Calculated properties

Calculations on the first transition state in the aqueous cleavage of the Si-N bond of Si(NHSiH3)(NH2)2-NHSiH3 (a cluster model of silicon nitride) by H2F3⁻ (3 further explicit waters, etchant at 1 mol/L, associative path; at this point: Si-F forms) with B3LYP-D4/C-PCM yield a Si-N distance (bond to the leaving group) of 1.716 Å, a magnitude of the imaginary frequency of 44 cm-1, a Si-F distance (forming bond) of 2.714 Å and an angle between the forming bond and the bond to the leaving group of 173 degrees.
Calculations on zb-GaN:Be,Ti with Be on 12.5% and Ti on 12.5% of cation sites (unstressed, disorder represented by a single Ga36Be6Ti6N48 quasirandom cell) with r2SCAN+rVV10 yield an effective coordination number of N of 3.9 and a mean bond length of N of 1.920 Å.
Calculations on the etch step (*Ge)2(*SiH)Ge• + CH2F2(g) → (*Ge)2(*SiH)GeF + CH2F(g) (the dangling bond taking F from CH2F2) on Si0.5Ge0.5(100)-(2×1), with one H on each dimer atom (1.22 nm² cell) with r2SCAN+rVV10 (remark: not checked against measurements; one random arrangement of the alloy) yield an adsorption energy before reaction (negative if bound) of -0.22 eV, a reaction energy (from the separated reactants to the separated products) of 0.29 eV, a reaction energy (from the separated reactants to the adsorbed products, before desorption) of 0.03 eV and a desorption energy of the gaseous product of 0.26 eV.
Calculations on the dissociation of adsorbed CH3CH(CH3)OH into CH3CH(CH2)OH* and H* on Ru(0001) bearing 2.9 trimethylenemethane per nm² (1.02 nm² cell, tmm: trimethylenemethane) with rev-vdW-DF2 yield a C-H distance in the transition state (breaking bond) of 1.51 Å, a magnitude of the transition state's imaginary frequency (rigid slab) of 942 cm-1, a net Bader charge on the adsorbate in the transition state of -0.16 e and a zero-point correction to the forward barrier of -0.14 eV.
Calculations on a dangling bond on an N atom bonded to two Si atoms close to the interface of nitrided SiO2 with Si(110) (0.3 Å into the amorphous SiO2 from interface 2, total charge 0, reaction: N-H → bare N + H on a nearby anion) with r2SCAN (remark: one path at one site in one model; the end is hardly a minimum; only H's modes are counted, with one too many at the saddle; not checked against measurements) yield a zero-point correction to the forward barrier (with hydrogen) of -0.101 eV, a zero-point correction to the forward barrier (with deuterium) of -0.072 eV, a zero-point correction to the reverse barrier (with hydrogen) of -0.090 eV, a zero-point correction to the reverse barrier (with deuterium) of -0.064 eV, a zero-point correction to the reaction energy (with hydrogen) of -0.012 eV and a zero-point correction to the reaction energy (with deuterium) of -0.008 eV.
Calculations on gaseous W(OH)4F2 with ωB97X-D3(BJ) yield a dipole moment of 1.33 D.
With DD-r2SCAN, we obtain for P on Si's site next to Y on Zr's site in ZrSiO4 in I41/amd (in its lowest form at each charge) (remark: the supercell may bias an open shell's anisotropy; not checked against measurements) a slope of the formation energy with tensile biaxial strain in the (001) plane (charge +1, Fermi level at the valence band top) of -225 meV/%, a slope of the formation energy with tensile strain under uniaxial stress along [100] (charge +1, Fermi level at the valence band top, minimum over orientations) of -137 meV/% and a slope of the formation energy with tensile strain under uniaxial stress along [100] (charge +1, Fermi level at the valence band top, maximum over orientations) of -77 meV/%.
With RPBE//rev-vdW-DF2, we obtain for the elementary step SiH4(ads) + Br(ads) → SiH3(ads) + HBr(ads) on Si-terminated Mo3Si(110) at a precoverage of 7.4 Br nm⁻² (cell cross-section 1.35 nm^2) (remark: the layer rearranges into a higher form than its reference, and a lower one may exist; an adsorbed state may be short-lived; the barrier may be too high, as the path starts above the reactants' lowest state; only an estimate, as no saddle converged) a reverse activation barrier from the separately adsorbed products of 3.55 eV.